DFT results

B3LYP-D4/C-PCM with 12 explicit outer waters gives aqueous C4H3O5³⁻ (singlet; ligand, in any protonation state: L-malate) a mean number of hydrogen bonds accepted from the solute by outer-shell water molecules of 0.0 and a mean number of hydrogen bonds donated to the solute by outer-shell water molecules of 11.3. rev-vdW-DF2//r²SCAN+rVV10 gives the reaction NH2* + H* → NH3(g) (recombinative desorption) at two neighbouring top atoms (Ga-NH2 and Ga-H) on otherwise hydrogen-terminated GaN(0001) surface with one substitutional scandium atom on the nearest same-sublattice top-layer site not bonded to the reaction site (three out of four top-layer atoms carry H, 1.05 nm² simulation cell) (remark: r2SCAN+rVV10 missed its lab check on barriers; the surface rearranged as it relaxed) a ΔE‡ of 2.05 eV, an activation energy of the reverse reaction starting from the adsorbed products of 0.32 eV and an overall energy barrier including desorption (largest rise from any state to a later one) of 2.63 eV. scalar-relativistic r²SCAN predicts that the neon–cadmium neutral-atom pair in isolation (lowest electronic state found, unrestricted calculation) has a S² expectation value at an internuclear distance of 1.8 Å of 0.00, a S² expectation value at an internuclear distance of 2 Å of 0.00, a S² expectation value at an internuclear distance of 2.2 Å of 0.00, a S² expectation value at an internuclear distance of 2.4 Å of 0.00, a S² expectation value at an internuclear distance of 2.6 Å of 0.00 and a S² expectation value at an internuclear distance of 2.8 Å of 0.00. RPBE + transition-state theory with a kT/h prefactor gives a vacant O site near the boundary between HfO2/SiO2 and a Si0.75Ge0.25(001) layer constrained to the in-plane Si lattice constant (0.7 Å into the amorphous SiO2 from interface 1, the upper (001) face of Si0.75Ge0.25 against SiO2, total charge 0, reaction: Si-Si + H2 → Si-H + H-Si) (remark: one path at one site in one model; the reactants have a lower arrangement; not checked against measurements) a log10 of the zero-point-energy-corrected forward reaction frequency in Hz (s⁻¹) at 125 °C of 0.0 and a log10 of the zero-point-energy-corrected forward reaction frequency in Hz (s⁻¹) at 400 °C of 5.5. ωB97M-V//ωB97X-D3(BJ) predicts that the gas-phase dissociative electron attachment e⁻ + BCl(OEt) → BCl⁻ + OEt (remark: not checked against measurements; a structure keeps a stray imaginary mode) has a thermochemical threshold at 0 K of 4.12 eV. HSE06 on r²SCAN geometries gives a Ga atom (bonded to 5 O; 2.60 Å from the defect) at interstitial H (charge -1; as a hydroxyl; nearest metals Zn at 2.4 Å, Ga at 2.5 Å, Ga at 2.6 Å, In at 2.8 Å and Ga at 2.8 Å) in amorphous In-Ga-Zn oxide (In:Ga:Zn = 2:1:2) (remark: such values missed their lab check; a learned potential made the glass; the structure isn't a minimum in HSE06; it may ionize in a larger cell; metals trap two of the electrons, and in HSE06 such forms are almost never as stable as charge +1; includes a lasting rearrangement of the glass) a gallium-71 quadrupolar coupling C_Q of -25.5 MHz. HSE06 ΔSCF on r²SCAN+rVV10 geometries predicts that an F atom (bonded to C; one of 5 alike) of intact adsorbed hexafluoroacetylacetone (enol) on bare monoclinic-phase HfO2 (-111) substrate (0.76 nm⁻² coverage) (remark: not checked against measurements; at best metastable, as a reacted form is lower) has a ΔE_B(F 1s) vs. Hhfac(g) (F bound to C, 1.35 Å from its heavy neighbor) of -1.04 eV. r²SCAN+rVV10 predicts that the reaction Si3H8(g) + H* → SiH3* + Si2H6(g) (exchange with a surface group; the two bonds swap partners) at a surface Ge atom on H-passivated Ge(110) (periodic surface cell, 1.36 nm²) has a d(Si-Ge) of the new bond, product of 2.38 angstrom.